Simulation summary

| crystal | symmetry | system | method | remark | formation energy per atom [eV per atom] | experimental value |
|---|---|---|---|---|---|---|
| orthorhombic SiZrO4 | Pmmn, no. 59 | - | r2SCAN meta-GGA | doubtful: it includes the strain energy of another functional's geometry | -2.8 | SiZrO4 (zircon, I41/amd): formation enthalpy = -2031.5 kJ/mol (298 K) |
| rhombohedral ordered Mg0.5Cd0.5S0.5Se0.5 | R3m, no. 160 | - | PET-MAD-S 1.6+D3(BJ) (machine-learned potential) | - | -1.2 | - |
| monoclinic Nb4CN3 | Cm, no. 8 | - | BLYP | doubtful: it includes the strain energy of another functional's geometry | -1.0 | - |
| monoclinic KCrO2F | P2_1/m, no. 11 | - | PBE+U | - | -2.1 | - |
| monoclinic Bi2TiMoO8 | C2, no. 5 | - | WC | doubtful: it includes the strain energy of another functional's geometry | -2.0 | - |
| tetragonal Sr2TiNbO6 | P4/mmm, no. 123 | - | DFT-LDA | doubtful: it includes the strain energy of another functional's geometry | -3.4 | - |
| cubic NbP | F-43m, no. 216 | - | DFT (PBEsol) | - | 0.0 | - |
| orthorhombic In3NSb2 | Immm, no. 71 | - | r2SCAN+rVV10 | doubtful: it includes the strain energy of another functional's geometry | 0.1 | - |
| tetragonal YScGa4Al2N8 | I-4m2, no. 119 | - | DFT (PBEsol) | doubtful: it includes the strain energy of another functional's geometry | -1.1 | - |
| TiSSe | - | two-dimensional crystal | PET-OMat-S (machine-learned potential) | - | -1.2 | - |
| hexagonal SnC | P6_3mc, no. 186 | - | DFT (PBEsol) | - | 0.7 | - |
| orthorhombic Li2Ta2P3Cl3 | Amm2, no. 38 | - | DFT (PBE) | - | -0.6 | - |
| tetragonal In2NP | P-4m2, no. 115 | - | DFT (PBEsol) | - | 0.0 | - |
| HfW3Se8 | P1 | - | MACE-MPA-0 (machine-learned potential) | - | -0.3 | - |
| hexagonal ScAuGe | P6_3mc, no. 186 | - | DFT (PBE) | - | -0.7 | - |
| orthorhombic Co3Ni2Ge2Si3 | Cmmm, no. 65 | - | PET-OMat-S (machine-learned potential) | doubtful: it includes the strain energy of another functional's geometry | -0.3 | - |
| orthorhombic ordered YSc0.5In0.5N2 | Pmmm, no. 47 | - | DFT-LDA | - | -1.6 | - |
| orthorhombic NiAsP4 | Pna2_1, no. 33 | - | DFT (PBE) | - | 0.0 | - |
| tetragonal ordered Ba1.5Sr0.5ZrSnO6 | I4mm, no. 107 | - | r2SCAN meta-GGA | doubtful: it includes the strain energy of another functional's geometry | -3.0 | - |
| InSbSeTe2 | - | sheet | DFT (PBEsol) | - | -0.2 | - |
| rhombohedral ordered In0.5Ga0.5Sb0.5As0.5 | R3m, no. 160 | - | revPBE | - | -0.2 | - |
| tetragonal Pb2HfSnO6 | I4mm, no. 107 | - | r2SCAN meta-GGA | - | -2.2 | - |
| tetragonal ScPb2AsO6 | P4/mmm, no. 123 | - | DFT (PBEsol) | - | -1.7 | - |
| MnCoNiGe | F-43m | - | rVV10 | - | -0.1 | - |
| TaVO4 | Cmmm | - | DFT (PBEsol) | not the ground state | -2.6 | - |
| orthorhombic PbPt3S4 | Pmmm, no. 47 | - | DFT (PBEsol) | doubtful: it includes the strain energy of another functional's geometry | -0.3 | - |
| Pb2SnGe | P-4m2 | - | LAK | - | 0.2 | - |
| PtPdNi2Ge4 | Pm | - | DFT (PBEsol) | - | -0.4 | - |
| AgBiVO4 | P4322 | - | PBE+U | - | -1.6 | - |
| monoclinic LuTaO4 | C2, no. 5 | - | r2SCAN meta-GGA | doubtful: it includes the strain energy of another functional's geometry | -3.5 | - |
| hexagonal Sc5Sn3 | P6_3/mcm, no. 193 | - | optB88-vdW | doubtful: it includes the strain energy of another functional's geometry | -0.7 | - |
| SrFeCrF7 | C2/c | - | PBE+U | - | -3.2 | - |